DFT results

At the DFT (PBE) level, Pb3Zn3S5Se (No. 156) shows a calculated band gap of 0.57 eV.
According to DFT (PBE), ferroelectric LiTaO3 (R3c) has a calculated band gap of 3.74 eV. Experiment gives LiTaO3 (R3c) a band gap of 4.7 eV.
According to WC, antiperovskite Co3SnC (Pm-3m) (-2.4% biaxial strain in the (001) plane) has a calculated band gap of 0.00 eV.
At the HSE06@PBE level, Rb2PtC2 (P-3m1) shows a calculated band gap of 1.89 eV.
At the DFT (PBEsol) level, cubic spinel zinc indium sulfide shows a calculated band gap of 1.27 eV. When it is measured, the band gap is 2.4 eV (spinel, 80 K, photoluminescence and resonant Raman).
At the GFN1-xTB (tight binding) level, GeSi2N4 (No. 11) shows a calculated band gap of 3.69 eV.
At the DFT-LDA level, HfZr2CN2 (No. 156) shows a calculated band gap of 0.00 eV.
At the GW (G₀W₀@PBEsol) level, MoSTe (No. 160) ((0001) in-plane biaxial strain of +1.2%) shows a calculated band gap of 0.62 eV.